Crystal; Symmetry; Case; Theory; Remark; Result
Ge(SiH₃)(OH)F-SiH₃ + H₂O₂ reaction in water (Ge–Si bond oxidation, cluster model of SiGe); -; extra explicit H2O: 3, etchant: 1 mol/L, reaction type: multistep oxidation; PBE0-D3(BJ)/SMD//B3LYP-D4; "this method missed its lab check; in ωB97M-V/SMD it lies below a neighboring minimum, so is no barrier from that side"; ΔG‡ of TS2 (Ge–Si scission with 2 H transfers, 25 °C) measured from the separated reactants 58.1 kJ mol⁻¹
wurtzite GaN; P63mc; O on N's site next to a vacancy of Ga, net spin 2 μB at charge 0 and 1 μB at charge -1; r²SCAN; "the spin is unsure; such values missed their lab check"; "Franck–Condon shift d_FC in charge state 0, from the geometry of charge state -1 0.36 eV; mean number of phonons emitted (Huang–Rhys factor) on relaxing in charge state 0 from the charge -1 geometry 9.0; effective phonon energy ħΩ in charge state 0, along the 0/-1 configuration coordinate 30 meV; Franck–Condon shift d_FC in charge state -1, from the geometry of charge state 0 0.37 eV; mean number of phonons emitted (Huang–Rhys factor) on relaxing in charge state -1 from the charge 0 geometry 7.9; effective phonon energy ħΩ in charge state -1, along the 0/-1 configuration coordinate 35 meV"
an O vacancy with added 2 H near the interface of GeO2 on Ge(001); -; 0.4 Å into the amorphous GeO2 from interface 1; TASK; "one site in one model; one charge is only metastable; the same calculation in HSE06 missed its lab check"; "thermodynamic charge-state transition energy (+2/0) from the top of the germanium valence band -0.10 eV; thermodynamic charge-state transition energy (+1/0) from the top of the germanium valence band -0.50 eV"
S-doped InSb (F-43m, 9.0×10²⁰ cm⁻³, 6.25% of Sb sites substituted); -; periodically arranged neutral impurities, cell dimensions from r2SCAN+rVV10 for the undoped crystal, no spin-orbit interaction; HSE06 on r²SCAN geometries; "not checked against measurements; the mass is rough, as the band is strongly mixed"; v_doped/v_undoped (band velocity at the Fermi surface, supercell folding corrected) 0.92
amorphous multicomponent oxide with In, Ga and Zn cations in a mole ratio of 5:1:6; -; "O atom (bonded to 2 In and 2 Zn; 2.90 Å from the defect) at interstitial H (charge +1; as a hydroxyl; nearest metals Zn at 2.2 Å, In at 2.5 Å, Zn at 2.5 Å, In at 2.5 Å and In at 2.6 Å)"; LAK on r²SCAN geometries; "such values missed their lab check; a learned potential made the glass"; ¹⁷O quadrupolar coupling constant C_Q 1.94 MHz
one Ar atom on free-standing monolayer 1H-MoS₂ with two S vacancies, one in each face and as close as they can be; -; -; r²SCAN+rVV10; r2SCAN+rVV10 missed its lab check on the few such cases measured; adsorption energy at the physisorption minimum (negative for binding) -0.149 eV
4H-SiC; P63mc; C on Si's site next to Mg on Si's site, 4H polytype, charge -1, spin 1/2, on the quasi-cubic site of Si and the quasi-cubic site of Si, about C1 symmetry, nucleus: Si with 4 C at 1.87 to 1.92 Å, 4.29 Å from the atom with the most spin; PBEsol on HSE06 geometries; the isotropic part lacks core polarization; "²⁹Si isotropic hf coupling (A_xx + A_yy + A_zz)/3 -3.47 MHz; silicon-29 dipolar hyperfine coupling constant (A∥ − A_iso)/2 -3.49 MHz"
regular O atom near the interface of SiO2 on Si0.75Ge0.25(001) strained to Si; -; 0.5 Å into the amorphous SiO2 from interface 2, total charge +1, reaction: H in a bond of the channel → H on the interface's O; r²SCAN + transition-state theory with a kT/h prefactor; "one path at one site in one model; an end point may not be fully relaxed; the reactants have a lower arrangement; not checked against measurements"; "log10 k_f (k_f in s⁻¹, ZPE-corrected) at 125 °C -1.7; log10 k_f (k_f in s⁻¹, ZPE-corrected) at 400 °C 4.5"
alpha-Al₂O₃; R-3c; Si-Ga pair (SiAl–GaAl), charge -1, C3 symmetry, atom: the defect's Si, with 6 O as neighbours; PBEsol at r²SCAN's lattice; -; Einstein frequency along the stiffest axis (all other atoms fixed) 522 cm-1
amorphous indium gallium oxide with an atomic In:Ga ratio of 3:1; -; metal atom (of those within 4 Å) whose 1s level changes most at interstitial H (charge +1); HSE06 ΔSCF on r²SCAN geometries; "not checked against measurements; a learned potential made the glass; without the cell's charged background, about 0.2 eV higher per unit of positive charge; some sites include a lasting rearrangement of the glass"; "average In 3d binding energy shift for 25 sites occupied by In, with respect to the In average in the defect-free film 0.19 eV; lowest In 3d chemical shift from the mean indium binding energy in the defect-free film (25 sites where the atom is indium) -0.46 eV; In 3d chemical shift with respect to the average In 3d binding energy in the defect-free film, highest of 25 sites where that atom is indium 0.79 eV; mean In 3d core-level binding-energy shift over the 8 sites bonded to 5 O (relative to the In mean in the defect-free film) 0.27 eV; mean In 3d core-level binding-energy shift over the 15 sites bonded to 6 O (relative to the In mean in the defect-free film) 0.13 eV"
rutile GeO₂; P4₂/mnm; Caᵢ migration, path: the lowest for long-range travel along one line, charge +2; GGA-PBEsol; "a rival form or path lies close; not checked against measurements"; "migration volume (positive if pressure raises the barrier) 1.7 Å3; rate of change of the diffusion barrier with equibiaxial tensile strain in the (001) plane -233 meV/%; lower limit over orientations of the slope of hopping barrier versus tensile strain, uniaxial loading along [100] -110 meV/%; maximum strain derivative of the migration barrier over orientations, uniaxial stress along [100] (tensile strain positive) -6 meV/%"
decomposition of surface-bound SiH₂OH to surface-bound SiH₂ and OH on silicon-terminated Mo₅Si₃(110); -; -; r²SCAN+rVV10//rev-vdW-DF2; the same calculation in rev-vdW-DF2 missed its lab check; activation energy from the adsorbed reactant 0.96 eV
Ta at the Σ3(111)[1-10] symmetric tilt CTB of fcc Ir; -; substituted for Ir, areal solute concentration 1.3 atoms/nm²; r²SCAN; -; "minimum Ta-Ir distance 2.71 Å; Bader partial charge on the Ta solute 1.77 e; solute-induced expansion normal to the boundary (relative to the clean boundary) 0.02 Å"
sixfold-coordinated site on ScF₃(100); -; reaction Sc* + F* + HI(g) → ScI* + HF(g) at a top Sc atom (originally bonded to 6 F), lateral cell area of 1.62 nm²; rev-vdW-DF2//r²SCAN+rVV10; not checked against measurements; reaction energy of the ligand's uptake 0.30 eV
complex of one oxygen vacancy and 2 hydrogen atoms near the a-ZrO₂/a-SiO₂ interface; -; 0.3 Å into the a-ZrO₂ from interface 1; r²SCAN; "one site in one model; a metastable level in HSE06; the glass itself may hold the carrier; the passivant doesn't stay bonded at the defect; the defect moves or rebonds away from this site; the same calculation in HSE06 missed its lab check"; thermodynamic transition level ε(+3/+2) relative to the valence band maximum of amorphous ZrO₂ 0.97 eV
α-quartz SiO₂(10-10), vicinal silanol density 7.6 nm⁻²; -; "band of the bend of OH bonded to Si (mixed with the Si-O stretch of OH bonded to Si; the higher in wavenumber of 2 such; one mode per cell) at the reacting site after the step O-H* + HfCl4 → O-HfCl3* + HCl, lateral cell size 1.3 nm²"; GGA-PBEsol; "such values missed their lab check in r2SCAN+rVV10; the product may have lower forms"; band position (harmonic approximation) 1085 cm-1
clean Ag(100) surface after uptake of 12.0 F atoms/nm²; -; reaction HF(g) → F(surface) + 1/2 H2(g), lateral cell area of 1.33 nm²; RPBE//r²SCAN+rVV10; "r2SCAN+rVV10 missed its lab check; a rebuilt layer, which a real surface needn't reach"; mean energy change of the reaction on going from zero to this coverage 0.66 eV
amorphous multicomponent oxide with In, Ga and Zn cations in a mole ratio of 10:1:1; -; "O atom (bonded to 3 In and 1 Zn; 3.83 Å from the defect) at interstitial H (charge +1; as a hydroxyl; nearest metals In at 2.6 Å, Ga at 2.7 Å, In at 2.7 Å, In at 3.3 Å and In at 3.4 Å)"; HSE06 on r²SCAN geometries; "such values missed their lab check; a learned potential made the glass; includes a lasting rearrangement of the glass"; ¹⁷O quadrupolar coupling constant C_Q 2.45 MHz
hydrogen interstitial (H_i) in the vicinity of the interface between HfO₂/SiO₂ and Si₀.₅Ge₀.₅(001) coherently strained to silicon; -; 1.3 Å into the amorphous SiO2 from interface 1, the upper (001) face of Si0.5Ge0.5 against SiO2, bonded to 1 Si at charge +1, bonded to 1 Si at charge -1, Fermi level at the VBM of Si0.5Ge0.5, against H2 molecules; r²SCAN; "one site in one model; its rebonding leaves an atom further out short of a bond; not converged with the cell's size; not checked against measurements"; ΔE_f, charge state +1 0.83 eV
cubic AlAs; -; P interstitial (Pᵢ), defect charge -1, concentration 1e20 cm⁻³, carrier-phonon scattering not included; r²SCAN + T-matrix and Boltzmann transport; "this method missed its lab check on dopants that give free carriers; the defect's scattering is probably a little low"; κ_L (300 K, massless defect, IFC perturbation only) 32.4 W/(m K)
atomic O adsorbed on Mo(110) precovered with 5.3 I per nm²; -; 1.12 nm² cell; r²SCAN+rVV10//rev-vdW-DF2; the same calculation in rev-vdW-DF2 missed its lab check on clean surfaces; "formation energy relative to H₂O(g) and H₂(g) -1.61 eV; change in E_ads with respect to the pristine surface (positive = less strongly bound) 0.31 eV"
amorphous MgSiO₃ with one added Mo atom; -; +1 charge state, average over supercells; r²SCAN; a learned potential made the glass; "Bader charge of Mo at the start of migration 0.85 e; net spin moment at the start of migration 5 μB; minimum Mo–neighbour separation at the beginning of the migration path 2.14 Å; E_strain of the glass (initial state of migration) 0.91 eV"
bare MgO(100); -; ordered monolayer of the sulfonic acid C10H5F17O3S (R-SO3H → RSO3* + H*, R = 1H,1H,2H,2H-perfluorodecyl, H* on a surface anion), 3.25 molecules per nm², 2 per cell; optB88-vdW on rev-vdW-DF2 geometries; not checked against measurements; monolayer formation energy per molecule from the uncoated substrate and the vapor (negative values favorable) -3.30 eV
hafnon (HfSiO₄); -; substitutional W on the Hf site (WHf); r²SCAN with HSE06 band edges; -; "zero-phonon line energy E_ZPL for capture of a hole by the defect with charge 0 3.97 eV; reorganisation energy λ for hole capture by a centre of charge 0 1.42 eV; mean phonon energy ħω for hole capture at q = 0 68 meV; Huang–Rhys factor S (lower bound, hole capture, q = 0) 21.0; classical hole capture barrier (q = 0) 1.15 eV; PL band width W(300 K) for hole capture by the 0 state 0.78 eV"